Computed values

1. Al₃Rh₄Ir₂Ge₃ (Pmmm): HSE06 near-Fermi-level density of states (DOS, window half-width ≈ 0.4 eV) 0.227 states/eV per atom
2. WNb (Amm2), uniaxial strain ∥ [001]: +1.6%, transverse dimensions constant: MACE-MPA-0 (machine-learned potential) energy relative to the unstrained structure 4.827 meV/atom, uniaxial stress (+ tensile, − compressive) 5.596 GPa
3. Rh₃TiB (Pm3̄m): PET-MAD-S 1.6 (machine-learned potential) V/N 13.2 Å³ per atom
4. Cu₂Fe₃Pt₃ (Cmmm): HSE06 V/N 13.7 Å³ per atom
5. Y₄SeS₂ (R3̄m): rev-vdW-DF2 formation energy -1.80 eV atom⁻¹
6. Co₂Ta₂SiGe (Pm), in the unit cell of Ta₂Pt₂SiGe: HISS theoretical VBM–CBM gap 0.00 eV
7. RuRhNiIr (Cmm2): HSE06 formation energy 0.40 eV atom⁻¹
8. MoSi2-type AlCr₂, +1.5% uniaxial strain parallel to [001]: r2SCAN V/N 12.4 Å³ per atom
9. GaAlK₂S₄ (C2): PBEsol m_e* 0.41 m₀
10. Bi₂FeSrO₆ (R3), uniaxial strain ∥ [0001]: +3%, transverse dimensions constant: PBEsol maximum spin magnetic moment on a single atom 3.756 Bohr magnetons, energy relative to the unstrained structure 4.519 meV/atom, uniaxial stress (+ tensile, − compressive) 3.724 GPa
11. SnCsI₂Br (Pmmm), P21/m starting geometry: r2SCAN volumetric mass density 4.390 g cm⁻³, mean NN distance 3.268 Å, cell length a 4.577 Å, b 5.756 Å, unit cell dimension c 8.404 Å, minimum distance from Sn to any other atom 2.878 Å
12. Cu₈Ag (C2/m): PET-OMat-S (machine-learned potential) G_H 40.21 GPa, Young's modulus E in the Hill approximation 109.6 GPa, total-energy difference E − E_I4/mmm 2.75 meV/atom, ν (Hill average) 0.362, polycrystalline longitudinal elastic wave velocity v_l 4.522 km/s, polycrystalline shear wave velocity 2.101 km/s